Calculated properties

r2SCAN gives the (110) surface of low-cristobalite AlPO4 in C2221 (5.1 Å film) a distance between the film's outermost nuclei of 2.249 Å.

r2SCAN gives Ag2HgGeSe2Te2 (110) in Fmm2, #42 (12.3 Å film) (remark: doubtful: the cells may differ in a second way, such as a distortion that only some of them made, so their differences needn't come from the stated change) a distance between the film's outermost nuclei of 13.04 Å.